- Hf5ZrFeSn2 (Amm2): DFT (r2SCAN) average distance between Hf and its 2 nearest neighbours 2.818 Å
- LiAuP<sub>2</sub> (C2/m), Cd-for-Au substitution, substitution level 1/12: MACE-MPA-0 (machine-learned potential) substitution energy E<sub>sub</sub> 0.6 eV
- Pd<sub>3</sub>Sb<sub>2</sub> (Ibam), (010) face, 5.4 Å slab: hybrid DFT (HSE06) calculated bandgap energy 0.0 eV
- Pd<sub>5</sub>Si (Cmcm), neutral missing Si atom, 36-atom simulation cell: r²SCAN+D3(BJ) DOS near E<sub>F</sub> (about ±0.4 eV) 0.723 states/eV per atom